Simulation summary

formula & system & theory & paramagnet's gap by DMFT on the frontier bands [eV] \\
\hline
orthorhombic CaVO$_3$ & bands: r2scan, kelvin: 600 & r2SCAN+DMFT on the frontier bands at 600 K, paramagnetic & 0.0 \\